First-principles data

Task: estimate the DFT-r2SCAN result for Ba₂In₃Sr₂ [R-3m].
Answer: principal EFG component Vzz at the Ba site -3.62 ×10²¹ V/m², EFG asymmetry parameter η at the Ba site 0.00, magnitude of CQ(Ba) 20.7 MHz and highest-frequency Ba NQR line 10.3 MHz

Task: estimate the DFT-r2SCAN result for GePtU [Pnma].
Answer: principal EFG component Vzz at the Pt site 18.2 ×10²¹ V/m², EFG asymmetry parameter η at the Pt site 0.41 and EFG asymmetry parameter η at the Ge site 0.19

Task: estimate the DFT-r2SCAN result for AuC₂Rb [P4/mmm].
Answer: principal EFG component Vzz at the Au site -101 ×10²¹ V/m² and EFG asymmetry parameter η at the Au site 0.00

Q: What does DFT-r2SCAN give for AsIrS [Pmn2₁]?
A: The principal EFG component Vzz at the Ir site is 6.48 ×10²¹ V/m², the EFG asymmetry parameter η at the Ir site is 0.31, the magnitude of CQ(Ir) is 128 MHz and the highest-frequency Ir NQR line is 64.9 MHz.

Task: estimate the r2SCAN+rVV10 result for Au₂Br₆Np [C2/c].
Answer: principal EFG component Vzz at the Au site -31.4 ×10²¹ V/m², EFG asymmetry parameter η at the Au site 0.37, magnitude of CQ(Au) 415 MHz and highest-frequency Au NQR line 212 MHz

Q: What does DFT-r2SCAN give for AuCTi₃ [Cmcm]?
A: The principal EFG component Vzz at the Au site is 26.0 ×10²¹ V/m², the EFG asymmetry parameter η at the Au site is 0.46, the magnitude of CQ(Au) is 344 MHz, the highest-frequency Au NQR line is 178 MHz and the EFG asymmetry parameter η at the C site is 0.01.

Task: estimate the DFT-r2SCAN result for C15 LaOs2 [Fd-3m].
Answer: principal EFG component Vzz at the Os site -24.9 ×10²¹ V/m², EFG asymmetry parameter η at the Os site 0.00, magnitude of CQ(Os) 517 MHz and highest-frequency Os NQR line 258 MHz

Task: estimate the r2SCAN+rVV10 result for C18H24Au2Cl2N8P2 [P-1].
Answer: principal EFG component Vzz at the Au site -59.5 ×10²¹ V/m², EFG asymmetry parameter η at the Au site 0.08, magnitude of CQ(Au) 787 MHz and highest-frequency Au NQR line 394 MHz

Task: estimate the r2SCAN+rVV10 result for Cl₆IrKNa₂ [R3].
Answer: principal EFG component Vzz at the Ir site 0.45 ×10²¹ V/m² and EFG asymmetry parameter η at the Ir site 0.00

Task: estimate the DFT-r2SCAN result for Pt₂SnTm [P6₃/mmc].
Answer: principal EFG component Vzz at the Pt site -13.2 ×10²¹ V/m² and EFG asymmetry parameter η at the Pt site 0.00

Q: What does DFT-r2SCAN give for Y3O [R-3c]?
A: The principal EFG component Vzz at the Y site is -2.80 ×10²¹ V/m², the EFG asymmetry parameter η at the Y site is 0.33, the principal EFG component Vzz at the O site is -0.19 ×10²¹ V/m², the magnitude of CQ(O) is 0.117 MHz and the highest-frequency O NQR line is 0.035 MHz.

Task: estimate the DFT-r2SCAN result for Ti3IrCu2 [Cmmm].
Answer: principal EFG component Vzz at the Ir site -9.66 ×10²¹ V/m², EFG asymmetry parameter η at the Ir site 0.80, magnitude of CQ(Ir) 191 MHz and highest-frequency Ir NQR line 105 MHz

Q: What does r2SCAN+rVV10 give for Au₂Fr₂S₃ [C2/c]?
A: The principal EFG component Vzz at the Au site is -57.7 ×10²¹ V/m², the EFG asymmetry parameter η at the Au site is 0.10, the magnitude of CQ(Au) is 764 MHz and the highest-frequency Au NQR line is 382 MHz.

Task: estimate the DFT-r2SCAN result for AlLa₂Si [P2₁/m].
Answer: principal EFG component Vzz at the Al site 1.58 ×10²¹ V/m², EFG asymmetry parameter η at the Al site 0.81, magnitude of CQ(Al) 5.58 MHz, highest-frequency Al NQR line 1.52 MHz, principal EFG component Vzz at the Si site -0.97 ×10²¹ V/m² and EFG asymmetry parameter η at the Si site 0.62

Task: estimate the DFT-r2SCAN result for AuSiY [P6₃/mmc].
Answer: principal EFG component Vzz at the Au site 35.2 ×10²¹ V/m², EFG asymmetry parameter η at the Au site 0.00, magnitude of CQ(Au) 465 MHz and highest-frequency Au NQR line 233 MHz

Q: What does DFT-r2SCAN give for AlCaIr₂La [Imm2]?
A: The principal EFG component Vzz at the Ir site is -38.9 ×10²¹ V/m², the EFG asymmetry parameter η at the Ir site is 0.56, the magnitude of CQ(Ir) is 767 MHz and the highest-frequency Ir NQR line is 403 MHz.

Q: What does DFT-r2SCAN give for AgGe₄La₂Pt [Amm2]?
A: The principal EFG component Vzz at the Pt site is 2.54 ×10²¹ V/m² and the EFG asymmetry parameter η at the Pt site is 0.74.

Task: estimate the DFT-r2SCAN result for AuLaPdSn₂ [I-4m2].
Answer: principal EFG component Vzz at the Au site -3.56 ×10²¹ V/m², EFG asymmetry parameter η at the Au site 0.00, magnitude of CQ(Au) 47.1 MHz and highest-frequency Au NQR line 23.6 MHz

Task: estimate the DFT-r2SCAN result for Al₅AuV₆ [Immm].
Answer: principal EFG component Vzz at the Au site 20.3 ×10²¹ V/m², EFG asymmetry parameter η at the Au site 0.89, magnitude of CQ(Au) 269 MHz and highest-frequency Au NQR line 151 MHz

Task: estimate the DFT-r2SCAN result for AuCa₂Zn [P2₁/m].
Answer: principal EFG component Vzz at the Au site 13.4 ×10²¹ V/m², EFG asymmetry parameter η at the Au site 0.93, magnitude of CQ(Au) 177 MHz and highest-frequency Au NQR line 101 MHz

Q: What does r2SCAN+rVV10 give for C₁₁H₂₀AuClN₂ [C2/c]?
A: The principal EFG component Vzz at the Au site is -66.7 ×10²¹ V/m² and the EFG asymmetry parameter η at the Au site is 0.08.

Q: What does r2SCAN+rVV10 give for Cl₆HgPb₂ [Pnnm]?
A: The principal EFG component Vzz at the Hg site is -11.3 ×10²¹ V/m², the EFG asymmetry parameter η at the Hg site is 0.09, the magnitude of CQ(Hg) is 105 MHz and the highest-frequency Hg NQR line is 52.8 MHz.

Task: estimate the r2SCAN+rVV10 result for Rb2HgI2Cl2 [P21/m].
Answer: principal EFG component Vzz at the Hg site -19.4 ×10²¹ V/m², EFG asymmetry parameter η at the Hg site 0.71, magnitude of CQ(Hg) 181 MHz and highest-frequency Hg NQR line 97.9 MHz

Q: What does r2SCAN+rVV10 give for Cl₆HgKY [P-31c]?
A: The principal EFG component Vzz at the Y site is -0.02 ×10²¹ V/m².